Simulation summary

a-SiO2 slab with 4.1 surface OH per nm², reaction O-H* + WF6 → O-WF5* + HF at a full inhibitor layer of acetic acid (bound by AcOH + OH* → C2H3O2* + H2O; 3.4 per nm²), less one molecule per cell,, 1.45 nm² cell, gas at 10 Pa
functional: transition-state theory on r²SCAN+rVV10
remark: not checked against measurements; one patch of a glass that a learned potential made; the slab has a lower form; with estimated vibrations
log10 of the net turnover frequency in s⁻¹ at 250 °C, neglecting competing reactions: -3.7
log10 of the net turnover frequency in s⁻¹ at 400 °C, neglecting competing reactions: -2.8
log10 of the net turnover frequency in s⁻¹ at 550 °C, neglecting competing reactions: -2.2

wurtzite AlN with Mg on 8.33% of the cation sites and Hf on 8.33% of the cation sites, (0001) film at +1% biaxial strain, one quasi-random Al40Mg4Hf4N48 cell
functional: r²SCAN+rVV10
average Bader charge per Al atom: 2.50 e
average Bader charge per Mg atom: 1.70 e
average Bader charge per Hf atom: 2.34 e
average Bader charge per N atom: -2.42 e

gaseous Nb(O)Me3, name: trimethyloxoniobium
functional: ωB97M-V without VV10//ωB97X-D3(BJ)
remark: not checked against measurements
static isotropic electronic polarizability α_iso: 12.9 Å³

amorphous In-Zn-O with In:Zn = 1:5, O atom (neighbours Zn at 1.93 Å (which has 4 O), In at 2.09 Å (5 O), In at 2.13 Å (4 O), Zn at 2.35 Å (5 O); 3.63 Å from the defect) at an O vacancy holding one H (charge 0; as H on metal; the missing O was bonded to 2 In and 1 Zn; nearest metals In at 2.3 Å, Zn at 2.5 Å, Zn at 2.6 Å, In at 2.7 Å and In at 2.8 Å)
functional: LAK on r²SCAN geometries
remark: not checked against measurements; a learned potential made the glass; the structure isn't a minimum in HSE06; this form is never the stable one in HSE06
contact hyperfine parameter for O-17: -42.9 MHz
smallest-magnitude principal component of the oxygen-17 hyperfine interaction: -33.6 MHz
principal ¹⁷O HFCC (middle in magnitude): -33.8 MHz
¹⁷O hyperfine principal value (largest in magnitude): -61.3 MHz

one In atom on free-standing monolayer 1H-MoTe2 with one Te vacancy in the upper face, where it lands from above
functional: r²SCAN+rVV10
remark: this method missed its lab check
h above the central plane of the sheet: 2.10 Å

LaCl3 (10-10) surface, reaction La* + 3 Cl* + 3 Hacac(g) → La vacancy + La(acac)3(g) + 3 HCl(g) at a top La atom (originally bonded to 8 Cl), 1.96 nm² cell
functional: r²SCAN+rVV10
remark: this method missed its lab check on which materials etch
net reaction energy per atom removed: 4.14 eV

diamond cubic Si, nearest-neighbor Zn_{Si}–H_{i} pair, charge 0, spin 1/2, about C1 symmetry, nucleus: Si with 4 Si at 2.35 to 2.36 Å, 3.76 Å from the atom with the most spin
functional: r²SCAN on HSE06 geometries
remark: probably depends on the cell's size
spin density integrated over the atom's Voronoi cell: 0.022 electrons

non-crystalline In–Ga–Zn oxide with [In]:[Ga]:[Zn] = 5:1:6, Zn atom (bonded to 3 O; to 4 O without the defect; 3.55 Å from the defect) at an O vacancy holding one H (charge +1; as H on metal; the missing O was bonded to 2 In and 2 Zn; nearest metals Zn at 2.0 Å, In at 2.2 Å, Zn at 2.2 Å, In at 2.3 Å and Ga at 3.7 Å)
functional: DFT (r2SCAN)
remark: not checked against measurements; a learned potential made the glass; without the cell's charged background, about 0.2 eV higher per unit of positive charge; with the core hole its sign may differ
Zn 1s binding energy shift in the initial-state approximation, relative to the Zn mean in the pristine film: 0.52 eV
initial-state zinc 1s core-electron binding energy minus that of the same atom without the defect: 0.22 eV

4H-SiC, In_{C}, 4H polytype, hexagonal (h) C site, charge +2, 3 unpaired electrons
functional: hybrid DFT (HSE06)
remark: its small supercell probably lowers the symmetry; from a small supercell, whose images affect the defect strongly
smallest eigenvalue of the on-site force-constant matrix of In: 17.2 eV/Å²
on-site force constant of In along the intermediate principal axis: 17.2 eV/Å²
maximum principal value of the onsite force-constant tensor Φii of the indium atom: 17.4 eV/Å²

gaseous MoCl6⁺, doublet, rearranged, cation of: molybdenum hexachloride
functional: ωB97X-D3(BJ)
Mo Hirshfeld charge: 0.69 e
minimum Hirshfeld charge on a single Cl atom: 0.00 e
most positive stockholder (Hirshfeld) charge of any Cl atom: 0.14 e
Hirshfeld spin population ρ_spin(Mo): 0.76
lowest Hirshfeld spin population on a single Cl atom: 0.00
most positive spin population of an individual chlorine atom from Hirshfeld analysis: 0.09

dissociation of MoO2H into MoO2 and H in the gas phase
functional: CCSD(T)//ωB97X-D3(BJ)
remark: not checked against measurements; some of this molecule's thresholds have a large triples correction
bond dissociation energy at 0 K: 3.06 eV

reaction Ru(dmbd)(CO)3* → Ru(CH3C(CH)C(CH2)CH3)(CO)3* + H* on Ru/Si-terminated CsCl-type RuSi(110), dmbd: 2,3-dimethylbutadiene
functional: optB88-vdW//rev-vdW-DF2
remark: this method puts whole depositions too far uphill
reaction energy at infinite separation of the adsorbed species: -0.83 eV

Ti(N(CH3)2) adsorbed on Si/Ti-terminated C54-TiSi2(131) (axes a < b < c)
functional: rev-vdW-DF2
d_C–N of the adsorbed species: 1.47 Å

wurtzite GaN in which Zn replaces 18.8% of the cations and 6.25% of the N sites are left vacant for charge compensation, stress-free, one quasi-random Ga39Zn9N45 cell, uniform polarization reversal through the layered hexagonal structure
functional: DFT (PBEsol)
spontaneous polarization Ps (half the switched charge along c): 119.4 μC/cm²

Zr (space group No. 194), intrinsic I1 fault on the (0001) plane
functional: LDA on r²SCAN geometries
remark: not checked against measurements
fault energy per unit area: 151 mJ/m²

gaseous WSCl2, name: dichlorosulfidotungsten
functional: ωB97X-D3(BJ)
remark: a ground state's spin is unsure
interatomic distance d(W-S): 2.086 Å
W–Cl distance (center to ligand): 2.260 Å
angle subtended at W by two Cl atoms: 121 °
Cl–W–S angle: 119 °

Si(110)–SiO2 interface, O atom (bonded to 1 H at 0.96 Å and 1 Si at 1.61 Å with an angle of 123°; 5.7 Å into the amorphous SiO2 from the interface) in a stack
functional: HSE06 ΔSCF
remark: atoms' shifts narrowly missed their lab check; one small model of the interface
O 1s chemical shift from the average binding energy in the bulk-like region of the amorphous SiO2: 0.31 eV

one O atom filling a monovacancy 1.8 Å beneath the Rh(100) surface, O relaxes off the site
functional: BEEF-vdW on rescaled rev-vdW-DF2 geometries
remark: the same calculation in rev-vdW-DF2 missed its lab check on pure metals; metastable, as the impurity lies over 1 eV lower away from the site
E_f(O_Rh) referenced to H2O(g) − H2(g) and solid Rh: 3.70 eV
segregation energy relative to the equivalent site 3.7 Å below the surface (negative if this site is favored): -0.02 eV

the gas-phase dissociation InH3(PH3)⁺ (in loosely held pieces) → InH3 + PH3⁺
functional: ωB97M-V//ωB97X-D3(BJ)
remark: not checked against measurements
dissociation energy at 0 K: 2.75 eV

amorphous Ta2O5 with 4.7 OH per nm², surface O atom (bonded to H and Ta, and to Ti of the adsorbate; 1.0 Å below the adsorbate-free surface's top heavy atom) beside the adsorbed product of the step O-H* + Ti(NMe2)4 → O-Ti(NMe2)3* + HNMe2, coverage 0.79 per nm²
functional: r²SCAN on r²SCAN+rVV10 geometries
remark: one small patch, and a learned potential made the glass; the surface is metastable, as it has a lower form; the product may have lower forms
Bader effective charge of oxygen in the ground state: -1.32 e
final-state Bader charge of O, including the core-hole charge: -0.98 e

isolated Al⁰–Ge⁰ atom pair, lowest electronic state found
functional: scalar-relativistic r²SCAN
ε_HOMO(R = 0.2 Å): -4.27 eV
ε_HOMO(R = 0.25 Å): -3.65 eV
ε_HOMO(R = 0.3 Å): -3.07 eV
ε_HOMO(R = 0.35 Å): -2.58 eV
ε_HOMO(R = 0.4 Å): -2.54 eV
ε_HOMO(R = 0.45 Å): -2.95 eV

amorphous Si3N4 with surface densities of 4.3 NH2 and 4.3 NH per nm², reaction N-H* + SiH4 → N-SiH3* + H2, 1.16 nm² cell, gas at 10 Pa
functional: transition-state theory on r²SCAN+rVV10
remark: this method missed its lab check on sticking probabilities; its edge-sharing tetrahedra may be unusually reactive; one patch of a glass that a learned potential made; the saddle may be that of another motion; the slab has a lower form
log10 of the net turnover frequency in s⁻¹ at 150 °C, neglecting competing reactions: -13.1
log10 of the net turnover frequency in s⁻¹ at 250 °C, neglecting competing reactions: -10.4
log10 of the net turnover frequency in s⁻¹ at 350 °C, neglecting competing reactions: -8.6
log10 of the net turnover frequency in s⁻¹ at 450 °C, neglecting competing reactions: -7.3

Al (space group Fm-3m), interstitial H
functional: DFT (r2SCAN)
remark: not checked against measurements
ΔEf relative to the most stable H site: 0.00 eV

Mo(110) surface with a 1/2 ML (2×1) oxygen overlayer in threefold sites, C atom (bonded to 4 C) of intact adsorbed tBuCOOH, coverage 0.89 per nm²
functional: r²SCAN ΔSCF on r²SCAN+rVV10 geometries
remark: its lab check passed, but had no case like this; the hole is probably overscreened in this small cell
carbon 1s electron binding energy below the Fermi level after calibration against a single experimental peak: 285.87 eV